Computed values

amorphous InGaZnO4 (cooled at 270 K/ps), O atom (bonded to 1 In and 2 Ga; 3.83 Å from the defect) at an O vacancy holding one H (charge -1; as H on metal; the missing O was bonded to 2 In and 1 Ga; nearest metals In at 1.8 Å, Ga at 2.1 Å, In at 2.4 Å, In at 3.5 Å and Ga at 3.5 Å)
functional: LAK on r²SCAN geometries
remark: such values missed their lab check; a learned potential made the glass; it may ionize in a larger cell; metals trap two of the electrons, and in HSE06 such forms are almost never as stable as charge +1
¹⁷O quadrupole coupling constant (C_Q): 4.19 MHz